DFT results

- TiN (100), bare, reaction MoO2(acac)2 → MoO2(acac)* + acac* (MoO2(acac)2 = bis(acetylacetonato)dioxomolybdenum), A = 1.78 nm² per cell: r2SCAN+rVV10 (remark: not checked against measurements) final-state energy with products adsorbed, relative to reactants at infinite separation -5.05 eV
- amorphous Si3N4 with 4.3 NH2 and 4.3 NH per nm², carrying the product of N-H* + Ru(cymene)(chd) → N-Ru(cymene)(chd·H)*, reaction Ru(cymene)(chd·H)* + H2 → RuH(cymene)* + chd·H2, 1.16 nm² cell: r2SCAN+rVV10 (remark: not checked against measurements; its edge-sharing tetrahedra may be unusually reactive; one patch of a glass that a learned potential made; the reference surface relaxed to a lower form; the slab has a lower form; the surface rearranged as it relaxed) ΔE<sub>r</sub> for non-interacting reactants going to non-interacting products 1.19 eV
- amorphous MoO3 with 4.1 OH per nm² (a model of molybdenum's native oxide), carrying the product of O-H* + Ru(dmpd)2 → O-Ru(dmpd)* + Hdmpd, reaction Ru(dmpd)* + H2 → RuH(dmpd)* + H* (with that H on an atom that held the fragment), A = 1.46 nm² per cell: rev-vdW-DF2//r2SCAN+rVV10 (remark: not checked against measurements; one patch of a glass that a learned potential made; the precursor's own reaction is doubtful) final-state energy with products adsorbed, relative to reactants at infinite separation -0.37 eV
- clean (110) facet of W, reaction Si2Cl6 → Si2Cl5* + Cl* at a full inhibitor layer of aniline (bound by aniline → C6H6N* + ½ H2; 2.7 per nm²), A = 1.48 nm² per cell: rev-vdW-DF2//r2SCAN+rVV10 (remark: not checked against measurements; the inhibitors move aside, over an unknown barrier) final-state energy with products adsorbed, relative to reactants at infinite separation -0.79 eV
- amorphous Si<sub>2</sub>N<sub>2</sub>O surface terminated with 1.7 NH<sub>2</sub>, 3.4 OH and 3.4 NH groups per nm², reaction O-H* + Hf(MeCp)2Me(OMe) → O-Hf(MeCp)2(OMe)* + CH4 (Hf(MeCp)2Me(OMe) = methoxo(methyl)bis(methylcyclopentadienyl)hafnium), A = 1.18 nm² per cell: HSE06-D3(BJ)//r2SCAN+rVV10 (remark: not checked against measurements; its edge-sharing tetrahedra may be unusually reactive; one patch of a glass that a learned potential made; the slab has a lower form) final-state energy with products adsorbed, relative to reactants at infinite separation -2.58 eV, ΔE<sub>r</sub> for non-interacting reactants going to non-interacting products -2.36 eV, annealed-surface reaction energy, separated reactants to separated products -2.55 eV, ΔE<sub>des</sub> (gaseous product) 0.22 eV
- wurtzite CoO(0001) with 5.7 bridging OH per nm² (a model of cobalt's native oxide), carrying the product of Mo(CO)6 → Mo(CO)5* + CO, reaction Mo(CO)5* + H2 → Mo(CO)4(H2)* + CO, A = 1.40 nm² per cell: optB88-vdW//r2SCAN+rVV10 (remark: not checked against measurements; this method nearly closes the oxide's gap) final-state energy with products adsorbed, relative to reactants at infinite separation 0.21 eV, ΔE<sub>r</sub> for non-interacting reactants going to non-interacting products 1.15 eV, ΔE<sub>des</sub> (gaseous product) 0.94 eV
- aminated monoclinic HfO2(001), with 3.8 bridging NH2 and 3.8 bridging OH per nm², reaction O-H* + HfCl4 → O-HfCl3* + HCl at a full inhibitor layer of butanethiol (bound by BuSH + NH2* → C4H9S* + NH3; 3.8 per nm²), 1.06 nm² cell: ωB97M-V//r2SCAN+rVV10 (remark: not checked against measurements; other bonds change too; the slab has a lower form) ΔE<sub>r</sub> for non-interacting reactants going to non-interacting products -0.23 eV
- clean (110) facet of Mo, reaction C4H11OSi* → CH3* + C3H8OSi* at a full inhibitor layer of methoxytrimethylsilane (bound by SiMe3(OMe) → SiC4H11O* + ½ H2; 2.6 per nm²), A = 1.54 nm² per cell: RPBE//r2SCAN+rVV10 (remark: r2SCAN+rVV10 missed its lab check on layers' densities and losses; other bonds change too; the products may lie far above their lowest places) ΔE<sub>rxn</sub> to the adsorbed products 0.59 eV
- OH-terminated disordered RuO<sub>2</sub> layer on Ru(0001) at 3.8 OH/nm², modelling native ruthenium oxide, reaction O-H* + HfCpCl3 → O-Hf(C5H5)Cl2* + HCl (HfCpCl3 = trichloro(cyclopentadienyl)hafnium), A = 1.57 nm² per cell: rev-vdW-DF2//r2SCAN+rVV10 (remark: not checked against measurements; a structure isn't fully relaxed; its electronic state is in doubt; one patch of a glass that a learned potential made; other bonds change too) final-state energy with products adsorbed, relative to reactants at infinite separation -0.33 eV, ΔE<sub>des</sub> (gaseous product) 0.22 eV
- clean (0001) facet of Ru, reaction [C6H5N]H* + NiCp2 → [C6H5N]Ni(C5H5)* + CpH (NiCp2 = bis(cyclopentadienyl)nickel) at a full inhibitor layer of aniline (bound by aniline → C6H6N* + ½ H2; 1.9 per nm²), less one molecule per cell,, A = 1.57 nm² per cell: rev-vdW-DF2//r2SCAN+rVV10 (remark: not checked against measurements) ΔE<sub>r</sub> for non-interacting reactants going to non-interacting products -1.29 eV
- (0001)-oriented wurtzite ZnO with a hydroxyl-terminated surface carrying 5.6 bridged OH groups/nm², reaction [C6H6N]* + HfCl4 → Cl* + [C6H6N]HfCl3 at a full inhibitor layer of aniline (bound by aniline + OH* → C6H6N* + H2O; 4.9 per nm²), less one molecule per cell,, A = 1.44 nm² per cell: HSE06-D3(BJ)//r2SCAN+rVV10 (remark: not checked against measurements; in the adsorbed product the ligand only bridges to the surface; the polar slab has an unscreened field) final-state energy with products adsorbed, relative to reactants at infinite separation -0.32 eV
- Si<sub>0.5</sub>Ge<sub>0.5</sub>(100) with OH on each dimer's Si and H on its Ge, on alternate sides of the row, reaction MoOCl4 → MoOCl3* + Cl* (opening one of the surface's Si-Ge bonds), A = 1.22 nm² per cell: optB88-vdW//r2SCAN+rVV10 (remark: not checked against measurements; one random arrangement of the alloy) final-state energy with products adsorbed, relative to reactants at infinite separation -1.62 eV
- a-Al<sub>2</sub>O<sub>3</sub> (7.2 OH/nm²), reaction O-H* + MoO2Cl2 → O-MoO2Cl* + HCl at a full inhibitor layer of pinacolborane (bound by HBpin + H* → BC6H12O2* + H2; 2.7 per nm²), A = 1.11 nm² per cell: ωB97M-V//r2SCAN+rVV10 (remark: not checked against measurements; one patch of a glass that a learned potential made; the slab has a lower form) final-state energy with products adsorbed, relative to reactants at infinite separation -0.09 eV, ΔE<sub>r</sub> for non-interacting reactants going to non-interacting products 0.03 eV
- clean (111) facet of Pt, reaction Hf(NMe2)4 → C8H23HfN4* + H* (by C-H scission; Hf(NMe2)4 = tetrakis(dimethylamido)hafnium) at a full inhibitor layer of acetic acid (bound by AcOH → C2H3O2* + ½ H2; 7.2 per nm²), less one molecule per cell,, A = 1.67 nm² per cell: optB88-vdW//r2SCAN+rVV10 (remark: not checked against measurements; a product has no bond to the surface, and might desorb) final-state energy with products adsorbed, relative to reactants at infinite separation -0.15 eV
- clean (111) facet of Cu, reaction [C7H7N]H* + Ru(EtCp)2 → [C7H7N]Ru(EtCp)* + EtCpH (Ru(EtCp)2 = bis(ethylcyclopentadienyl)ruthenium) at a full inhibitor layer of p-toluidine (bound by toluidine → C7H8N* + ½ H2; 4.0 per nm²), less one molecule per cell,, A = 1.48 nm² per cell: optB88-vdW//r2SCAN+rVV10 (remark: not checked against measurements) ΔE<sub>r</sub> for non-interacting reactants going to non-interacting products -0.24 eV
- hydroxylated monoclinic ZrO2(-111), with 4.5 bridging OH per nm², carrying the product of O-H* + Ru(cymene)(chd) → O-Ru(cymene)(chd·H)*, reaction Ru(cymene)(chd·H)* + H2 → Ru(chd·H)(H2)* + cymene (with the co-reactant's H-H bond parted), A = 1.33 nm² per cell: r2SCAN+rVV10 (remark: not checked against measurements) ΔE<sub>r</sub> for non-interacting reactants going to non-interacting products 1.83 eV
- a-Ta<sub>2</sub>O<sub>5</sub> (4.7 OH/nm²), reaction O-H* + MoCp2H2 → O-MoH2(C5H5)* + CpH (MoCp2H2 = bis(cyclopentadienyl)dihydridomolybdenum), A = 1.27 nm² per cell: r2SCAN+rVV10 (remark: not checked against measurements; one patch of a glass that a learned potential made; the slab has a lower form) final-state energy with products adsorbed, relative to reactants at infinite separation -0.34 eV, ΔE<sub>r</sub> for non-interacting reactants going to non-interacting products 1.04 eV, annealed-surface reaction energy, separated reactants to separated products 0.94 eV, ΔE<sub>des</sub> (gaseous product) 1.38 eV
- clean (0001) facet of Co, reaction Si(nPr)(OMe)3 → C6H15O3Si* + H* (by C-H scission; Si(nPr)(OMe)3 = trimethoxy(propyl)silane), A = 1.47 nm² per cell: optB88-vdW//r2SCAN+rVV10 (remark: not checked against measurements) ΔE<sub>rxn</sub> (separated reactants → adsorbed products, surface annealed) -1.12 eV
- TiC (100), bare, reaction Hf(NMe2)4 → C8H23HfN4* + H* (by C-H scission; Hf(NMe2)4 = tetrakis(dimethylamido)hafnium) at a full inhibitor layer of butanethiol (bound by BuSH → C4H9S* + H*; 2.5 per nm²), A = 1.21 nm² per cell: optB88-vdW//r2SCAN+rVV10 (remark: not checked against measurements) final-state energy with products adsorbed, relative to reactants at infinite separation -0.22 eV
- Si(100)-(2×1), with one H on each dimer atom, carrying the product of Si-H* + Ru(dmpd)2 → Si-Ru(dmpd)* + Hdmpd (with further changes of bonds), reaction RuH(dmpd)* + H2 → RuH2* + Hdmpd, A = 1.18 nm² per cell: rev-vdW-DF2//r2SCAN+rVV10 (remark: not checked against measurements; other bonds change too; the precursor's own reaction is doubtful) final-state energy with products adsorbed, relative to reactants at infinite separation 0.05 eV, ΔE<sub>r</sub> for non-interacting reactants going to non-interacting products 1.76 eV, ΔE<sub>des</sub> (gaseous product) 1.71 eV
- hexagonal-phase La<sub>2</sub>O<sub>3</sub>(0001) hydroxylated to 10.0 OH groups/nm², reaction MoO2Cl2 → MoO2Cl* + Cl* at a full inhibitor layer of butanethiol (bound by BuSH + OH* → C4H9S* + H2O; 5.8 per nm²), A = 1.20 nm² per cell: HSE06-D3(BJ)//r2SCAN+rVV10 (remark: not checked against measurements; includes a rearrangement of the surface; other bonds change too; the slab has a lower form; the surface has many forms, and lower ones may exist) final-state energy with products adsorbed, relative to reactants at infinite separation 0.84 eV
- amorphous WO3 with 4.1 OH per nm² (a model of tungsten's native oxide), carrying the product of O-H* + Ru(EtCp)(dmpd) → O-Ru(EtCp)* + Hdmpd, reaction Ru(EtCp)* + H2 → RuH* + EtCpH, 1.46 nm² cell: optB88-vdW//r2SCAN+rVV10 (remark: not checked against measurements; a structure isn't fully relaxed; one patch of a glass that a learned potential made; the precursor's own reaction is doubtful) ΔE<sub>r</sub> for non-interacting reactants going to non-interacting products 3.56 eV, ΔE<sub>des</sub> (gaseous product) 3.48 eV
- clean (111) face of CoSi<sub>2</sub> exposing a Si-Co-Si triple layer, reaction [C6H5N]H* + HfCl4 → [C6H5N]HfCl3* + HCl at a full inhibitor layer of aniline (bound by aniline → C6H6N* + H*; 3.6 per nm²), A = 1.10 nm² per cell: r2SCAN+rVV10 (remark: not checked against measurements; other bonds change too) ΔE<sub>r</sub> for non-interacting reactants going to non-interacting products 0.61 eV
- a-InGaZnO<sub>4</sub> (6.9 OH/nm²), reaction O-H* + Hf(NEtMe)4 → O-Hf(NEtMe)3* + HNEtMe (Hf(NEtMe)4 = tetrakis(ethylmethylamido)hafnium), A = 2.33 nm² per cell: HSE06-D3(BJ)//r2SCAN+rVV10 (remark: not checked against measurements; one patch of a glass that a learned potential made; other bonds change too; the slab has a lower form) final-state energy with products adsorbed, relative to reactants at infinite separation -3.21 eV, ΔE<sub>r</sub> for non-interacting reactants going to non-interacting products -2.22 eV, ΔE<sub>des</sub> (gaseous product) 0.99 eV
- bare c-TaN(100) (distorted), reaction MoO2Cl2 → MoO2Cl* + Cl* at a full inhibitor layer of aniline (bound by aniline → C6H6N* + ½ H2; 3.9 per nm²), A = 1.54 nm² per cell: optB88-vdW//r2SCAN+rVV10 (remark: not checked against measurements; a surface atom is drawn up, over an unknown barrier; its electronic state is in doubt; the ideal slab's distortion is peculiar to this cell) final-state energy with products adsorbed, relative to reactants at infinite separation -1.12 eV
- GaN(0001) surface terminated by OH on three quarters of the top Ga and by H<sub>2</sub>O on the remaining quarter, reaction O-H* + MoO2Cl2 → O-MoOCl2(OH)*, A = 1.05 nm² per cell: optB88-vdW//r2SCAN+rVV10 (remark: not checked against measurements; other bonds change too; the polar slab has an unscreened field; the slab has a lower form) final-state energy with products adsorbed, relative to reactants at infinite separation -0.84 eV
- a-SiO<sub>2</sub> (4.1 OH/nm²), reaction CCTBA → Co2(CO)5(C6H10)* + CO (CCTBA = dicobalt hexacarbonyl tert-butylacetylene) at a full inhibitor layer of (dimethylamino)trimethylsilane (bound by SiMe3(NMe2) + H* → SiC3H9* + C2H7N; 2.8 per nm²), less one molecule per cell,, A = 1.45 nm² per cell: HSE06-D3(BJ)//r2SCAN+rVV10 (remark: not checked against measurements; its electronic state is in doubt; one patch of a glass that a learned potential made; the slab has a lower form) final-state energy with products adsorbed, relative to reactants at infinite separation 0.47 eV, ΔE<sub>r</sub> for non-interacting reactants going to non-interacting products 0.62 eV
- bare Rh(111), reaction SiMe3(NMe2) → SiMe3* + NMe2* (SiMe3(NMe2) = (dimethylamino)trimethylsilane), 0.99 nm² cell: rev-vdW-DF2//r2SCAN+rVV10 (remark: not checked against measurements; its electronic state is in doubt; r2SCAN+rVV10's magnetism here may be an artefact) final-state energy with products adsorbed, relative to reactants at infinite separation -1.50 eV